r²SCAN predicts that La2LuSi2 [P4/mbm] has a wavelength of the reflectance dip of 670 nm and a reflectance at the dip of 46 %.
r²SCAN gives CaInPtSn [Amm2] an ε′(633 nm) of -0.74 and an imaginary part of the dielectric constant at a wavelength of 633 nm of 18.
r²SCAN predicts that N4RbReTh [P21/m] has a cell volume per atom of 20 Å³ per atom.
r²SCAN gives zinc [C2/m] an intensity reflection coefficient at 450 nm of 84 %, an intensity reflection coefficient at 550 nm of 77 %, an intensity reflection coefficient at 633 nm of 74 % and an intensity reflection coefficient at 650 nm of 73 %.
r²SCAN predicts that La4Ni2Ag5 [P2/m] has an interband imaginary permittivity ε″ at 3 eV of 8.9 and an interband imaginary permittivity ε″ at 5 eV of 4.5.
HSE06 predicts that BrCs3HI [P21/m] has a calculated energy band gap of 3.8 eV.
r²SCAN+rVV10 gives Rb2LiNbSe4 [Fddd] a magnitude of C_Q(Li) of 0.043 MHz, a highest pure quadrupole resonance frequency of lithium of 0.022 MHz, an electric field gradient (EFG) V_zz at niobium nuclei of -2.61 ×10²¹ V/m², a (V_xx − V_yy)/V_zz at the Nb site of 0.12, a magnitude of C_Q(Nb) of 20.2 MHz and a highest pure quadrupole resonance frequency of niobium of 3.36 MHz.
r²SCAN+rVV10 gives NpSbTe [P4/nmm] a magnetic moment per atom of 0.0 μ_B/atom.